Calculations on the reaction Mo(CO)6 → Mo(CO)5* + CO at a full inhibitor layer of trimethoxy(propyl)silane (bound by Si(nPr)(OMe)3 + H* → SiC5H13O2* + CH4O; 2.8 per nm²), less one molecule per cell, on amorphous SiO2 film surface with an areal OH density of 4.1/nm² (1.45 nm² cell, gas at 10 Pa) with transition-state theory on optB88-vdW//r2SCAN+rVV10 (remark: not checked against measurements; one patch of a glass that a learned potential made; the slab has a lower form; with estimated vibrations) yield an Arrhenius activation energy for reaction from the adsorbed state (250 °C) of 1.15 eV, a log10 of the first-order rate constant for reaction of the adsorbed species, in s⁻¹, at 250 °C of 0.6, a log10 k_r (reverse reaction, k_r in s⁻¹) at 250 °C of 8.3 and a log10 of the reactive uptake coefficient at 250 °C of -7.9.